Calculations on the (11-20) surface plane of AlAsGaSb (P3m1) (8.4 Å thick film) with r2SCAN yield an EA of 3.87 eV.

Calculations on the (0 0 1) surface plane of AlLiO₂ (P4₁2₁2) (4.7 Å thick film) with PW91 yield an EA of 2.59 eV.

Calculations on a two-dimensional structure of BiSbSe₃ with PBE (remark: doubtful) yield an EA of 4.85 eV.

With HSE06, we obtain for the (001) surface of rock-salt KCl (Fm-3m) (15.6 Å film) an EA of 0.97 eV. Measurements on KCl (Fm-3m) find an electron affinity of 0.413 eV.

With PBEsol+D3, we obtain for the (0 1 0) surface plane of Sb₄Se₃Te₃ (C2/m) (6.2 Å thick film) an EA of 4.46 eV.

Calculations on a sheet of AlIn3Ga2Se6 with HSE06 (remark: doubtful) yield an EA of 3.80 eV.

Calculations on the (11-20) surface plane of GaMgO₄Sc (R3m) (4.9 Å thick film) with revTPSS yield an EA of 2.32 eV.

With PBE, we obtain for the (0 0 1) surface plane of rock-salt ClNa (11.2 Å thick film) an EA of 1.75 eV. Measurements on ClNa (Fm-3m) find an electron affinity of 0.5 eV.

With HSEsol, we obtain for a two-dimensional structure of AgCuI₂ (P2₁/m) (1L nanosheet) an EA of 3.02 eV.

With PBE+D4, we obtain for a two-dimensional structure of Ga₂SSe (C2/m) (2-layer stack) an EA of 3.94 eV.

Calculations on the (11-20) surface plane of w-BN (11.5 Å thick film) with PBEsol yield an EA of 2.82 eV. In the lab, BN (cubic, F-43m) shows an electron affinity of -0.3 eV.

Calculations on the (1 0 0) surface plane of CK (Immm) (11.7 Å thick film) with PBE+D3(BJ) yield an EA of 0.98 eV.

Calculations on the (0 1 0) surface plane of AsIn₅NP₃ (Imm2) (4.1 Å thick film) with LDA yield an EA of 4.76 eV.

Calculations on the (100) surface of CdMnS2 (Pmn21) (8.2 Å film) with PBEsol yield an EA of 4.22 eV.

With r2SCAN, we obtain for a two-dimensional structure of HSi₃ (Cl substituted for the outermost H atoms) an EA of 4.70 eV.

Calculations on the (11-20) surface plane of CdInO₄Sc (R3m) (7.0 Å thick film) with HSE06+D3(BJ) yield an EA of 3.67 eV.

Calculations on the (11-20) surface of CdZnSe2 (P3m1) (6.3 Å film) with PBE yield an EA of 3.98 eV.

Calculations on a two-dimensional structure of In₂SSe (P-3m1) (3-layer stack) with r²SCAN+D4 (remark: doubtful) yield an EA of 4.66 eV.

With r2SCAN, we obtain for the (1 1 0) surface plane of O₅Ta₂ (Cmmm) (11.0 Å thick film) an EA of 3.89 eV. In experiments on O5Ta2 (phase not stated), the electron affinity is 3.3 eV.

With PBEsol, we obtain for the (10-10) surface plane of 4H-CSi (5.3 Å slab, dangling bonds saturated with H) an EA of 2.05 eV.

Calculations on the (0 1 0) surface plane of Cd₄S₂SeTe (Cm) (8.6 Å thick film) with HSE06@PBE yield an EA of 3.94 eV.

Calculations on a two-dimensional structure of BrIPb (R3m) (2-layer stack) with PBE (remark: doubtful) yield an EA of 3.82 eV.

With r2SCAN, we obtain for the (100) surface of InGa2PAs2 (Imm2) (6.1 Å film) an EA of 4.65 eV.

Calculations on the (11-20) surface plane of wurtzite GaSb (P6₃mc) (6.4 Å thick film) with PBE+D3 yield an EA of 4.37 eV. Measurements on GaSb (zinc blende, F-43m) find an electron affinity of 4.06 eV.